Calculated properties

* Zn2Hg3SeTe4 [Immm]: HSE (remark: doubtful: it includes the strain energy of another functional's geometry) formation energy -0.15 eV/atom
* LN-type zinc metatitanate, uniaxial ε_[0001] = +3.6%, ε<sub>⊥</sub> = 0: PET-OMAD-S (machine-learned potential) energy relative to the unstrained cell 9.672 meV/atom, uniaxial stress, positive in tension 8.058 GPa
* Zn<sub>3</sub>Cd<sub>3</sub>S<sub>2</sub>Se<sub>4</sub> [Cm]: HSE calculated smallest direct gap 2.043 eV
* ordered Sn<sub>0.375</sub>Ge<sub>0.25</sub>Si<sub>0.375</sub> [P3m1]: MACE-MPA-0 (machine-learned potential) (remark: without LO-TO splitting) highest zone-center phonon frequency 328 cm-1
* SrPbCu2As2 [P-3m1]: PET-MAD-S 1.6 (machine-learned potential) shear modulus (Hill average) 31.24 GPa, Young's modulus (Hill average) 79.90 GPa, elastic constant C11 123.9 GPa, elastic constant C12 45.72 GPa, elastic constant C13 36.99 GPa, elastic constant C33 74.45 GPa
* Au<sub>3</sub>Pt<sub>2</sub> [R-3m], 2 GPa: rMS-RPBEl density of states within about 0.2 eV of the Fermi level 0.445 states/eV per atom
* Al<sub>3</sub>Se<sub>3</sub>S [R-3m]: HSE formation energy -0.84 eV/atom
* ordered Ba<sub>0.5</sub>Ca<sub>0.5</sub>Zn [R3m]: HISS volume 35.1 Å³/atom